Calculated properties

T2-W5SiB2; DFT-r2SCAN; root mean square Fermi velocity: 4.98 10⁵ m/s